optB88-vdW predicts that Y3Ru2In (P4/mmm) (remark: doubtful: it includes the strain energy of another functional's geometry) has a formation energy from the elements of -0.48 eV/atom.
HSE gives CdB2O3F2 (P31m) (remark: doubtful: it includes the strain energy of another functional's geometry) a formation energy from the elements of -2.38 eV/atom.
GGA-PBEsol gives Co3RhNi2 (P3m1) a formation energy from the elements of 0.07 eV/atom.
PET-OMat-S (machine-learned potential) gives CrRuIrGa (R3m) a formation energy from the elements of -0.26 eV/atom.
GGA-PBEsol predicts that Fe2AuCo2NiGa2 (P-4m2) has a formation energy from the elements of -0.12 eV/atom.
GGA-PBEsol gives Cr4TlGa (P4/nmm) (remark: doubtful) a formation energy from the elements of 0.25 eV/atom.
LDA gives Mn3Al (P4/mmm) (remark: doubtful: it includes the strain energy of another functional's geometry) a formation energy from the elements of -0.12 eV/atom.
MACE-MPA-0 (machine-learned potential) gives Mg2SeTe (Cm) (Cm order) a formation energy from the elements of -1.07 eV/atom.
LDA gives MoSeTe (C2/m) (remark: doubtful: it includes the strain energy of another functional's geometry) a formation energy from the elements of -0.47 eV/atom.
r2SCAN+D3(BJ) predicts that HfZr2TaSe8 (P2/m) has a formation energy from the elements of -1.39 eV/atom.
SCAN gives Hf5ZrSe3 (R3) (remark: doubtful: it includes the strain energy of another functional's geometry) a formation energy from the elements of -0.83 eV/atom.
LDA gives Ni2CuS6 (C2/m) (remark: doubtful: it includes the strain energy of another functional's geometry) a formation energy from the elements of -0.38 eV/atom.
GGA-PBEsol gives Sr8CuN4 (R-3m) a formation energy from the elements of -0.53 eV/atom.
GGA-PBEsol gives Hg5Se4Te (P3m1) a formation energy from the elements of -0.17 eV/atom.
r²SCAN gives NaF5 (I41/amd) a formation energy from the elements of -0.88 eV/atom.
revTPSS predicts that RaSnCl6 (R-3) has a formation energy from the elements of -1.60 eV/atom.
PET-OMat-S (machine-learned potential) predicts that Cr2Co3Ir3 (Fmmm) has a formation energy from the elements of -0.08 eV/atom.
MACE-MPA-0 (machine-learned potential) gives RuNi2Cu3 (Pm) a formation energy from the elements of 0.10 eV/atom.
RPA@r2SCAN gives TlGaSSe (P3m1) (remark: doubtful: it includes the strain energy of another functional's geometry) a formation energy from the elements of -0.42 eV/atom.
HSE predicts that Au7Al3 (C2/m) has a formation energy from the elements of -0.27 eV/atom.
HSE predicts that MgInAlTe4 (I-4) has a formation energy from the elements of -0.67 eV/atom.
PBE+U predicts that Ba2LaCo3O7 (P1) has a formation energy from the elements of -2.33 eV/atom.
HSE predicts that MnGa2Al6 (P-62m) has a formation energy from the elements of 0.10 eV/atom.
HSE gives SnPb2STe2 (P-3m1) (remark: doubtful: it includes the strain energy of another functional's geometry) a formation energy from the elements of -0.41 eV/atom.
WC gives mercury(II) cyanamide (R-3m) a formation energy from the elements of 0.35 eV/atom. Experiment gives HgCN2 (phase not stated) a formation enthalpy of 276 kJ/mol (298 K).
GGA-PBEsol predicts that Sn3GeSe4 (P2/c) has a formation energy from the elements of -0.39 eV/atom.
GGA-PBEsol predicts that Li2HgSnS2Se2 (Fmm2) has a formation energy from the elements of -0.71 eV/atom.
GGA-PBEsol predicts that Sc3Te2S2 (C2/m) has a formation energy from the elements of -1.62 eV/atom.
optB88-vdW gives Ti2TaC (P6_3/mmc) a formation energy from the elements of -0.48 eV/atom.
r²SCAN gives Zr4Co4AlSn (C2/m) a formation energy from the elements of -0.36 eV/atom.
mBEEF predicts that Hg2Ge2PAs3 (Pc) (remark: doubtful: it includes the strain energy of another functional's geometry) has a formation energy from the elements of -0.01 eV/atom.
r²SCAN predicts that MgO2 (Pa-3) has a formation energy from the elements of -1.94 eV/atom. In experiments on MgO2 (Pa-3), the formation enthalpy is -148.9 kcal/mol (298 K).